Within RPBE on rescaled r²SCAN geometries, S trapped at a vacancy in Pd (Fm-3m) (remark: not checked against measurements; run without spin, though r2SCAN would give the crystal moments) is found to have a log₁₀(N<sub>vac</sub>/N<sub>host</sub>) for a trapped S fraction of 0.5 at T = 100 °C of -16.6, a log₁₀(N<sub>vac</sub>/N<sub>host</sub>) for a trapped S fraction of 0.5 at T = 400 °C of -10.0 and a log₁₀(N<sub>vac</sub>/N<sub>host</sub>) for a trapped S fraction of 0.5 at T = 800 °C of -6.9. Within RPBE on rescaled r²SCAN geometries, sulfur trapped by the cobalt vacancy in cobalt aluminide (CoAl) (Pm-3m) (remark: not checked against measurements; run without spin, though r2SCAN would give the crystal moments; the small cell strains the interstitial, raising its energy) is found to have a log₁₀(N<sub>vac</sub>/N<sub>host</sub>) for a trapped S fraction of 0.5 at T = 100 °C of -41.3, a log₁₀(N<sub>vac</sub>/N<sub>host</sub>) for a trapped S fraction of 0.5 at T = 400 °C of -23.1 and a log₁₀(N<sub>vac</sub>/N<sub>host</sub>) for a trapped S fraction of 0.5 at T = 800 °C of -14.6. S trapped at a vacancy in Mo (Im-3m) was studied in r²SCAN+rVV10 on rescaled r²SCAN geometries (remark: not checked against measurements), where its log₁₀(N<sub>vac</sub>/N<sub>host</sub>) for a trapped S fraction of 0.5 at T = 100 °C equals -81.2, its log₁₀(N<sub>vac</sub>/N<sub>host</sub>) for a trapped S fraction of 0.5 at T = 400 °C equals -45.7 and its log₁₀(N<sub>vac</sub>/N<sub>host</sub>) for a trapped S fraction of 0.5 at T = 800 °C equals -29.3. Within r²SCAN+rVV10 on rescaled r²SCAN geometries, sulfur trapped by the nitrogen vacancy in titanium nitride (TiN) (Fm-3m) (remark: not checked against measurements; the small cell strains the interstitial, raising its energy) is found to have a log₁₀(N<sub>vac</sub>/N<sub>host</sub>) for a trapped S fraction of 0.5 at T = 100 °C of -96.0, a log₁₀(N<sub>vac</sub>/N<sub>host</sub>) for a trapped S fraction of 0.5 at T = 400 °C of -52.9 and a log₁₀(N<sub>vac</sub>/N<sub>host</sub>) for a trapped S fraction of 0.5 at T = 800 °C of -32.9.